According to r2SCAN+rVV10, polar orthorhombic (Pca21) Hf0.5Zr0.5O2 with Sr on 3.12% of the cation sites and compensating vacancies on 1.56% of the O sites ((001) film at -2% biaxial strain, one quasi-random Zr16Hf15SrO63 cell) has an average anion off-centring along the polar direction, relative to the fluorite sites of 0.296 Å.